DFT results

Q: What does ωB97M-V/SMD//B3LYP-D4 with no outer waters give for [Au(NH3)(OH)(H2O)2]2+ (solvent: water) (square planar, singlet)?
A: The Wiberg index of the gold–ammine bond is 0.53, the Wiberg index for the gold–hydroxide bond is 0.62, the lowest Wiberg index between gold and an aqua ligand is 0.28 and the WBI_max(Au–OH₂) is 0.30.

Task: estimate the PBEsol + Boltzmann transport with a constant mean free path result for YNiSn [Pnma] (r2SCAN structure, axes b < a < c) (remark: the same calculation in r2SCAN missed its lab check; so anisotropic that a polycrystal's value can lie far from the mean).
Answer: apparent carrier conc. n_Hall at 295 K (from magnitude of avg. R_H) 2.47 ×10²² cm⁻³ and Hall mobility at 295 K normalized to a 1 nm mean free path 1.44 cm2/V·s

Q: What does harmonic transition-state theory on rev-vdW-DF2 give for the conversion of PtCl2* + H* into PtCl* + HCl* on the Si-terminated PtSi(011) slab (bulk cell with b < a < c) (remark: this method missed its lab check on barriers; the saddle is only one stage's, and another may be higher; DFT didn't follow the whole path)?
A: The base-10 logarithm of the per-site forward rate constant in s⁻¹ at 200 °C and unit coverages is -2.5, the base-10 logarithm of the per-site forward rate constant in s⁻¹ at 300 °C and unit coverages is 0.4, the base-10 logarithm of the per-site forward rate constant in s⁻¹ at 400 °C and unit coverages is 2.3 and the log₁₀(k_−1/s⁻¹), reverse step, per site with θ = 1 for each reacting adsorbate, T = 300 °C is 10.4.

Task: estimate the binary-encounter-Bethe (BEB) theory on Hartree-Fock orbitals with an ωB97M-V threshold result for gaseous Fe(C4H6) (name: (butadiene)iron) (remark: not checked against measurements; its ionization threshold is unsure; Hartree-Fock's electronic state may differ from DFT's).
Answer: electron-impact ionization rate constant (Maxwellian EEDF, T_e = 2 eV) 1.2e-15 m³/s, electron-impact ionization rate constant (Maxwellian EEDF, T_e = 3 eV) 5.9e-15 m³/s, electron-impact ionization rate constant (Maxwellian EEDF, T_e = 5 eV) 2.6e-14 m³/s and electron-impact ionization rate constant (Maxwellian EEDF, T_e = 10 eV) 1.1e-13 m³/s

Task: estimate the r²SCAN on r²SCAN+rVV10 geometries result for an N atom (bonded to 2 C and Zr; one of 3 alike) of intact adsorbed Zr(NMe2)4 on amorphous Si3N4 with 4.3 NH2 and 4.3 NH per nm² (coverage 0.86 per nm²) (remark: one small patch, and a learned potential made the glass; the surface is metastable, as it has a lower form; partly dissociated, with a bond stretched by over 18%; a bond of the surface opens).
Answer: ground-state Bader charge of N -1.28 e, Bader charge on core-ionised N, counting the hole's positive charge -1.21 e, core-hole-induced increase in the adsorbate's Bader electron count (overestimates CT) 0.14 and CLS_max − CLS_min for N 1s over like atoms (initial state) 0.26 eV

Q: What does PBEsol ΔSCF on r²SCAN+rVV10 geometries give for a surface Al atom (bonded to 9 Al, and to O of the adsorbate; 0.1 Å above the adsorbate-free surface's top heavy atom; one of 3 alike) beside adsorbed atomic O on bare Al(111) surface (coverage 0.91 per nm²) (remark: its lab check passed, but had no case like this)?
A: The Al 2p3/2 BE (vs. E_F, one-point calibration to experiment) is 73.12 eV and the Al 2p3/2 CLS relative to the substrate component is 0.48 eV.

Q: What does r2SCAN give for an O atom (bonded to 2 In and 1 Ga; to 3 In and 1 Ga without the defect; 1.75 Å from the defect) at an O vacancy (charge +2; the missing O was bonded to 1 In and 2 Ga; nearest metals Ga at 2.2 Å, In at 2.3 Å, Ga at 2.4 Å, Ga at 3.4 Å and Zn at 3.5 Å) in amorphous 2:3:1 indium-gallium-zinc oxide (remark: not checked against measurements; a learned potential made the glass; without the cell's charged background, about 0.2 eV higher per unit of positive charge; with the core hole its sign may differ)?
A: The initial-state chemical shift of the O 1s binding energy from its mean in the defect-free film is 0.53 eV and the initial-state O 1s core-level shift (CLS) from the same atom's binding energy in the pristine structure is 0.47 eV.

Task: estimate the HSE06 on r²SCAN+rVV10 geometries result for Al,F-codoped polar orthorhombic Hf0.5Zr0.5O2 (Pca2₁) with Al on 3.12% of cation sites and F on 1.56% of anion sites (stress-free, one quasi-random Zr16Hf15AlO63F cell, uniform polarization reversal with oxygen crossing the cation planes, through Pbcm).
Answer: calculated E_g (at the transition state) 5.68 eV

Task: estimate the scalar-relativistic CCSD(T) result for an isolated neutral Se–Ir atom pair (lowest electronic state found, head-on collision, by centre-of-mass energy) (remark: not checked against measurements; lacks spin-orbit coupling, which matters here).
Answer: classical turning point at 1 eV 1.746 Å, classical turning point at 3 eV 1.689 Å, classical turning point at 10 eV 1.564 Å, classical turning point at 30 eV 1.388 Å and classical turning point at 100 eV 1.153 Å

Q: What does r²SCAN with a full core hole give for an O atom (neighbours Ga at 1.84 Å (which has 4 O), Ga at 1.84 Å (4 O), In at 2.18 Å (5 O)) in low-density a-InGaZnO4 (ρ = 4.75 g/cm³) (defect-free, quenched sample 2, 1 eV broadening, energy scale calibrated to ZnO's measured peak) (remark: such values missed their lab check; a learned potential made the glass)?
A: The O K-edge onset energy (σ = 0.25 Mb) is 532.19 eV, the intensity-weighted mean energy of the O K-edge absorption (528–548 eV) is 538.78 eV and the E_peak of the O K-edge absorption (single peak) is 536.0 eV.

Q: What does r2SCAN give for wurtzite GaN with B on 16.7% of the cation sites ((0001) film at +3% biaxial strain, one quasi-random Ga40B8N48 cell) (remark: not checked against measurements)?
A: The unit-cell edge length a is 3.169 Å and the lattice parameter c is 4.959 Å.

Q: What does rev-vdW-DF2 give for the band of the Si-O stretch of OH bonded to Si (mixed with the motion of the slab's own bonds; the lower in wavenumber of 2 such; one mode per cell) at the reacting site before the step O-H* + SiH2I2 → O-SiH2I* + HI on OH-terminated amorphous SiO2 (4.1 OH nm⁻²) (1.5 nm² cell) (remark: not checked against measurements; one small patch, and a learned potential made the glass; less sure, as it couples to atoms that were held)?
A: The absolute IR intensity A per cell (E-field perpendicular to the surface) is 1.5 km/mol.

Task: estimate the rev-vdW-DF2 result for H2 on Mo(110) with preadsorbed ethylbenzene (1.1 molecules/nm²) (1.75 nm² cell, PhEt: ethylbenzene) (remark: this method missed its lab check on clean surfaces; it may split as it lands; the clean surface's cell may differ in width).
Answer: change in adsorption energy relative to the clean surface (positive = weaker binding) 0.02 eV

Q: What does ωB97X-D3(BJ) give for gaseous Sn(OtBu)3 (name: tris(tert-butoxo)tin)?
A: The zero-point energy is 10.307 eV.

Task: estimate the r²SCAN-D4/SMD//B3LYP-D4 result for Si–Si oxidation by HO2⁻(aq) in silicon modeled as the Si(SiH3)2(OH)-SiH3 cluster (4 further explicit waters, etchant at 1 mol/L, multistep oxidation) (remark: this method missed its lab check).
Answer: Δ‡G at 25 °C (greatest increase from the reactants or any preceding local minimum) 39.8 kJ mol⁻¹ and log10 of the Eyring rate constant per bond (s⁻¹) at 25 °C and 1 M etchant 5.8

Task: estimate the harmonic transition-state theory on RPBE//rev-vdW-DF2 result for hfac ligand transfer from BHOC(CF3)(CHC(CF3)(O))* to the Rh(211) surface to give BH* (hfac: hexafluoroacetylacetonate) (remark: further bonds break past the saddle).
Answer: base-10 logarithm of the forward reaction rate constant in s⁻¹ at 200 °C 5.9, base-10 logarithm of the forward reaction rate constant in s⁻¹ at 300 °C 7.1, base-10 logarithm of the forward reaction rate constant in s⁻¹ at 400 °C 8.0 and log₁₀(k_−1/s⁻¹), reverse step, per site with θ = 1 for each reacting adsorbate, T = 300 °C 9.2

Task: estimate the r²SCAN with HSE06 band edges result for a Ga dopant on a Ta site in ferroelectric LiTaO3 (remark: a further charge may be stable).
Answer: minimum stable charge q_min -2 e

Task: estimate the HSE06 on r²SCAN geometries result for 4H-SiC (P63mc) with Sn on 2.78% of the C sites (1.3×10²¹ cm⁻³) (periodic array of neutral dopants, site beside 4 Si (hexagonal), at the undoped r2SCAN lattice, site symmetry 3m, no spin-orbit coupling) (remark: not checked against measurements; another form is close in energy, and other methods may prefer it; the valence band edge is ill-defined).
Answer: calculated mean energy of the lowest impurity band in the gap (above the valence band edge) 0.21 eV, calculated bottom of the lowest impurity band in the gap (above the valence band edge) 0.11 eV, calculated top of the lowest impurity band in the gap (above the valence band edge) 0.47 eV, filling of the lowest impurity band in the gap 100 %, share on Sn of the lowest impurity band in the gap 37 % and share on Sn's neighbors of the lowest impurity band in the gap 23 %

Task: estimate the r²SCAN+rVV10//rev-vdW-DF2 result for SiF adsorbed on Si-terminated TaSi2(10-12) (remark: the same calculation in rev-vdW-DF2 missed its lab check).
Answer: formation energy w.r.t. HF(g) + SiH4(g) + H2(g) -1.83 eV

Task: estimate the transition-state theory on rev-vdW-DF2//r²SCAN+rVV10 result for the reaction C (adatom) + Si (top layer) → C (top layer) + Si (adatom) (an adatom's exchange into the top layer) on clean Si(001)-2×1, strained by −3.0% in its plane (2.22 nm² cell) (remark: not checked against measurements).
Answer: log10 k (k in s⁻¹) at 400 °C 5.8, log10 k (k in s⁻¹) at 600 °C 7.5, log10 k (k in s⁻¹) at 800 °C 8.5 and log10 k (k in s⁻¹) at 1000 °C 9.3

Task: estimate the PBE0-D3(BJ)//ωB97X-D3(BJ) result for the gas-phase dissociative electron attachment e⁻ + ZnMe(NiPr2) → Zn(NiPr2)⁻ + CH3 (remark: not checked against measurements).
Answer: 0 K thermochemical threshold energy 1.96 eV

Task: estimate the HSE06 result for migration of the C interstitial in HfZrO4 [No. 7] (an ordered alloy, path: the lowest for long-range travel along one line, charge +4) (remark: a rival form or path lies close; not checked against measurements).
Answer: lowest eigenvalue of the saddle-point elastic dipole tensor relative to the orientation-averaged ground state (positive for lattice expansion) -10.1 eV, middle principal value of the elastic dipole difference between the transition state and the orientational average of the ground state, positive for expansion -8.1 eV and highest principal value of the activation elastic dipole tensor (saddle point minus orientation-averaged ground state, positive for expansion) 6.1 eV

Task: estimate the r2SCAN result for a single Ru impurity atom in a borosilicate glass of composition four B to 15 Si (charge +1, mean over cells' lowest sites) (remark: the glass is a bond-switching model).
Answer: QTAIM charge of Ru 0.80 e and total magnetization 3 μ_B

Q: What does LAK on r²SCAN geometries give for an O atom (bonded to 3 In and 1 Zn at 2.06 to 2.18 Å) in amorphous 4:2:3 indium-gallium-zinc oxide (defect-free, quenched sample 6) (remark: such values missed their lab check; a learned potential made the glass)?
A: The ¹⁷O NMR quadrupolar coupling parameter C_Q is -2.83 MHz.

Task: estimate the HSE06 on r²SCAN geometries result for an O atom (bonded to 1 In, 2 Ga and 1 Zn; 2.90 Å from the defect) at an O vacancy (charge 0; the missing O was bonded to 2 In and 1 Zn; nearest metals Zn at 1.7 Å, In at 1.9 Å, In at 2.1 Å, In at 3.3 Å and Zn at 3.5 Å) in amorphous 2:1:3 indium-gallium-zinc oxide (remark: such values missed their lab check; a learned potential made the glass; it may ionize in a larger cell).
Answer: ¹⁷O NMR quadrupolar coupling parameter C_Q 3.94 MHz

Task: estimate the harmonic transition-state theory on RPBE//rev-vdW-DF2 result for Ru(10-15): cyclo[C(CHCH)CHCHCHCHCH]* → cyclo[C(CHC)CHCHCHCHCH]* + H*.
Answer: base-10 logarithm of the forward reaction rate constant in s⁻¹ at 200 °C 9.2, base-10 logarithm of the forward reaction rate constant in s⁻¹ at 300 °C 10.0, base-10 logarithm of the forward reaction rate constant in s⁻¹ at 400 °C 10.6 and log₁₀(k_−1/s⁻¹), reverse step, per site with θ = 1 for each reacting adsorbate, T = 300 °C 5.4

Task: estimate the transition-state theory on RPBE//r²SCAN+rVV10 result for the reaction N-H* + MoO2Cl2 → N-MoO2Cl* + HCl (first ligand exchange) on TiN(111), with a full layer of NH in the places of the next N (0.93 nm² cell) (remark: r2SCAN+rVV10 missed its lab check on barriers; a lower path may exist; other bonds change too; the path was followed in a higher electronic state).
Answer: log₁₀ of the rate of crossing the barrier from the gas, per free site, in s⁻¹, at p = 1 Torr and T = 200 °C -13.6, log₁₀ of the rate of crossing the barrier from the gas, per free site, in s⁻¹, at p = 1 Torr and T = 300 °C -11.2, log₁₀ of the rate of crossing the barrier from the gas, per free site, in s⁻¹, at p = 1 Torr and T = 400 °C -9.4, common logarithm of the rate constant in s⁻¹ for the adsorbed reactant to cross the barrier at 100 °C -8.8, common logarithm of the rate constant in s⁻¹ for the adsorbed reactant to cross the barrier at 200 °C -4.6 and common logarithm of the rate constant in s⁻¹ for the adsorbed reactant to cross the barrier at 300 °C -1.8

Task: estimate the RPBE//rev-vdW-DF2 result for CH3CH2CH3* → CH3CH2CH2* + H* on the Sc/Si-terminated ScSi(010) surface (lattice constants c < a < b) (remark: the program warned about an electronic state; the reactant is unbound in this method, so this means little).
Answer: activation energy from the adsorbed reactant 1.37 eV

Q: What does r²SCAN ΔSCF on r²SCAN+rVV10 geometries give for a Cl atom (in Cl2In; bonded to In, and to Si of the surface) of reacted InCl3 (split into Cl2In (on Co and Si) and Cl (on Co and Si)) on clean CoSi2(111) surface with Si–Co–Si trilayer termination (coverage 0.91 per nm²) (remark: not checked against measurements; other products may be lower)?
A: The ΔBE(Cl 2p3/2) vs. Cl bonded to In in InCl3(g) (adsorbate-free surface work function Φ added) is -2.02 eV, the initial-state component of the Cl 2p3/2 binding energy shift with respect to Cl bound to In in gaseous InCl3, vacuum-referenced by adding the adsorbate-free surface's work function is 0.58 eV and the Cl 2p3/2 final-state shift (screening part only) vs. In-bonded Cl in InCl3(g), after adding the adsorbate-free surface work function is -2.60 eV.

Task: estimate the PBEsol on HSE06 geometries result for the model's 2 Si atoms bonded to three Si and one N in the Si in a stack of (001) silicon with a nitrided SiO2 dielectric (remark: atoms' shifts narrowly missed their lab check; one small model of the interface; the frozen core made Si's shifts 12% too large in test molecules).
Answer: mean initial-state Si 2p binding energy shift relative to the average in the Si interior 0.54 eV, minimum initial-state ΔBE(Si 2p) vs. mean line in the Si interior 0.52 eV and max initial-state ΔE_B(Si 2p) relative to the mean E_B inside the Si 0.57 eV

Task: estimate the PBE0-D3(BJ)//ωB97X-D3(BJ) result for dissociative electron capture by gaseous ZrCl3(OAc) to give ZrCl2(OAc) + Cl⁻ (remark: not checked against measurements).
Answer: 0 K thermochemical threshold energy 1.15 eV

Task: estimate the r²SCAN+rVV10 result for the ClF3/C54-TiSi2(001) adsorption system with a bare substrate (coverage 0.64 per nm², reacted: split into Cl (on Ti) and 3 × F (on Ti), 3 Cl-F bonds opened) (remark: the thin slab distorts; the surface is metastable, as it has a lower form).
Answer: shortest interfacial Cl-Ti bond, adsorbate Cl to substrate Ti 2.25 Å and shortest interfacial F-Ti bond, adsorbate F to substrate Ti 1.79 Å